According to r2SCAN+rVV10, Y5AsTe4 (space group #139) has a bare conduction-electron plasma energy Ep of 3.76 eV, a lowest principal unscreened plasma frequency of 1.58 eV, an energy of the lowest-lying plasmon of 16.14 eV, an αs (opaque sample) of 56 %, a T_lum (film thickness 10 nm) of 62 % and a spectral width of the hyperbolic regime of 0.53 eV.
At the r²SCAN level, melilite-type Ho2Be2SiO7 shows a K/μ of 1.79, a longitudinal sound velocity of 6.90 km/s, a vt of 3.90 km/s, an average sound velocity of 4.34 km/s, a θD of 593 K and a theoretical minimum κL of 1.7 W/m·K.